First-principles data

rhombohedral cadmium rhodium chloride CdRhCl6 (R-3) was studied in MS0, where its density of states N(E) averaged over approximately EF ± 0.2 eV equals 0.779 states/eV per atom.
MoRu6 (C2/m) (-0.8% biaxial strain in the (001) plane) was studied in r2SCAN, where its density of states N(E) averaged over approximately EF ± 0.2 eV equals 1.020 states/eV per atom, its energy relative to the unstrained structure equals 3.079 meV atom⁻¹ and its mean biaxial stress (tension positive) equals -4.412 GPa.